First-principles data

NiPdSi (space group P4/nmm) / BEEF-vdW / calculated electronic band gap 0.00 eV
GaCl₃ (space group P1̄) / evGW@r2SCAN / calculated electronic band gap 8.31 eV
Mo₄Nb₃Ta (space group Pmmm), uniaxial strain ε = +0.8% along [010] / HSE06 / calculated electronic band gap 0.00 eV
Cu2ScAlO4 (space group R-3m), 1 + 1 superlattice / HSE06 / calculated electronic band gap 3.38 eV